Ba2La2NiW2O12 [R-3m] / r²SCAN+U / principal EFG component Vzz at the Ba site 2.23 ×10²¹ V/m² / Ba quadrupolar asymmetry parameter ηQ 0.00 / unsigned quadrupole coupling constant (QCC) of Ba 12.7 MHz / position of the highest-frequency peak in the barium NQR spectrum 6.35 MHz / principal EFG component Vzz at the La site -9.90 ×10²¹ V/m² / La quadrupolar asymmetry parameter ηQ 0.00